Computed values

With r²SCAN+rVV10, we obtain for C10H8N2O4 (No. 4) an electrons per atom (filled shells, N 2p) of 2.7 and a band centre from the valence band top (filled shells, N 2p) of -6.44 eV.
Calculations on Mg3Co3Si8 (F-43m) with DFT-r2SCAN yield an electrons per atom (filled shells, Co 3d) of 8.1, a band centre from the Fermi level (filled shells, Co 3d) of -1.96 eV, an electrons per atom (filled shells, Si 3p) of 3.0 and a band centre from the Fermi level (filled shells, Si 3p) of -3.96 eV.
Calculations on VRhPdZn (No. 99) with DFT-r2SCAN yield an electrons per atom (filled shells, V 3d) of 3.8, a band centre from the Fermi level (filled shells, V 3d) of -2.14 eV, an electrons per atom (filled shells, Rh 4d) of 8.4, a band centre from the Fermi level (filled shells, Rh 4d) of -2.99 eV, an electrons per atom (filled shells, Pd 4d) of 9.4 and a band centre from the Fermi level (filled shells, Pd 4d) of -3.52 eV.
Calculations on NaBa4Ga2B8O18Br3 (No. 102) with DFT-r2SCAN yield an electrons per atom (filled shells, Ba 5p) of 6.0, a band centre from the valence band top (filled shells, Ba 5p) of -11.54 eV, an electrons per atom (filled shells, Ga 4s) of 0.5, a band centre from the valence band top (filled shells, Ga 4s) of -7.48 eV, an electrons per atom (filled shells, Ga 4p) of 0.8 and a band centre from the valence band top (filled shells, Ga 4p) of -5.03 eV.
With DFT-r2SCAN, we obtain for Zr2TaRu3 (No. 65) an electrons per atom (filled shells, Zr 4d) of 2.9, a band centre from the Fermi level (filled shells, Zr 4d) of -3.34 eV, an electrons per atom (filled shells, Ta 5d) of 3.7, a band centre from the Fermi level (filled shells, Ta 5d) of -3.60 eV, an electrons per atom (filled shells, Ru 4d) of 7.3 and a band centre from the Fermi level (filled shells, Ru 4d) of -3.31 eV.
Calculations on PdPtB (No. 31) with DFT-r2SCAN yield an electrons per atom (filled shells, Pd 4d) of 9.2, a band centre from the Fermi level (filled shells, Pd 4d) of -3.25 eV, an electrons per atom (filled shells, Pt 5d) of 8.9, a band centre from the Fermi level (filled shells, Pt 5d) of -3.74 eV, an electrons per atom (filled shells, B 2p) of 2.4 and a band centre from the Fermi level (filled shells, B 2p) of -4.96 eV.
Calculations on MgCu4Zn2 (No. 139) with DFT-r2SCAN yield an electrons per atom (filled shells, Cu 3d) of 9.8, a band centre from the Fermi level (filled shells, Cu 3d) of -3.23 eV, an electrons per atom (filled shells, Zn 3d) of 10 and a band centre from the Fermi level (filled shells, Zn 3d) of -7.71 eV.
Calculations on LiVO2F2 (P21/c) with DFT-r2SCAN yield an electrons per atom (filled shells, V 3d) of 2.8, a band centre from the valence band top (filled shells, V 3d) of -3.32 eV, an electrons per atom (filled shells, O 2p) of 4.7, a band centre from the valence band top (filled shells, O 2p) of -2.12 eV, an electrons per atom (filled shells, F 2p) of 5.6 and a band centre from the valence band top (filled shells, F 2p) of -2.76 eV.
With DFT-r2SCAN, we obtain for La5Sc4Ge4 (I4/m) an electrons per atom (filled shells, La 5d) of 2.2, a band centre from the Fermi level (filled shells, La 5d) of -1.55 eV, an electrons per atom (filled shells, La 4f) of 0.1, a band centre from the Fermi level (filled shells, La 4f) of -1.20 eV, an electrons per atom (filled shells, Sc 3d) of 1.7 and a band centre from the Fermi level (filled shells, Sc 3d) of -1.19 eV.
Calculations on BiNiCrO5 (P-1) with r²SCAN+U yield an electrons per atom (filled shells, Cr 3d) of 3.9, a band centre from the valence band top (filled shells, Cr 3d) of -4.69 eV, an electrons per atom (filled shells, O 2p) of 4.9 and a band centre from the valence band top (filled shells, O 2p) of -4.12 eV.
With r²SCAN+rVV10, we obtain for CuSc6Br10 (No. 2) an electrons per atom (filled shells, Cu 3d) of 9.5, a band centre from the Fermi level (filled shells, Cu 3d) of -4.21 eV, an electrons per atom (filled shells, Sc 3d) of 1.8, a band centre from the Fermi level (filled shells, Sc 3d) of -2.99 eV, an electrons per atom (filled shells, Br 4p) of 5.4 and a band centre from the Fermi level (filled shells, Br 4p) of -5.39 eV.
With DFT-r2SCAN, we obtain for ScPt5 (P-62m) an electrons per atom (filled shells, Sc 3d) of 1.8, a band centre from the Fermi level (filled shells, Sc 3d) of -2.95 eV, an electrons per atom (filled shells, Pt 5d) of 9.0 and a band centre from the Fermi level (filled shells, Pt 5d) of -3.26 eV.
Calculations on La6Bi3Te2Se (No. 12) with r²SCAN+rVV10 yield an electrons per atom (filled shells, La 5d) of 2.1, an electrons per atom (filled shells, La 4f) of 0.2, a band centre from the Fermi level (filled shells, La 4f) of -1.92 eV, an electrons per atom (filled shells, Bi 6s) of 1.6, a band centre from the Fermi level (filled shells, Bi 6s) of -10.84 eV and an electrons per atom (filled shells, Bi 6p) of 3.7.
Calculations on YNiRh4Ga2 (P4/mmm) with DFT-r2SCAN yield an electrons per atom (filled shells, Y 4d) of 2.2, a band centre from the Fermi level (filled shells, Y 4d) of -3.14 eV, an electrons per atom (filled shells, Ni 3d) of 8.6, a band centre from the Fermi level (filled shells, Ni 3d) of -2.16 eV, an electrons per atom (filled shells, Rh 4d) of 8.4 and a band centre from the Fermi level (filled shells, Rh 4d) of -2.55 eV.
With DFT-r2SCAN, we obtain for Th2CoC (No. 63) an electrons per atom (filled shells, Th 6d) of 2.7, a band centre from the Fermi level (filled shells, Th 6d) of -2.25 eV, an electrons per atom (filled shells, Th 5f) of 0.5, a band centre from the Fermi level (filled shells, Th 5f) of -1.57 eV, an electrons per atom (filled shells, Co 3d) of 7.9 and a band centre from the Fermi level (filled shells, Co 3d) of -1.56 eV.
Calculations on HfRh3B (No. 221) with DFT-r2SCAN yield an electrons per atom (filled shells, Hf 5d) of 2.6, a band centre from the Fermi level (filled shells, Hf 5d) of -3.46 eV, an electrons per atom (filled shells, Rh 4d) of 8.3, a band centre from the Fermi level (filled shells, Rh 4d) of -3.32 eV, an electrons per atom (filled shells, B 2p) of 2.4 and a band centre from the Fermi level (filled shells, B 2p) of -5.27 eV.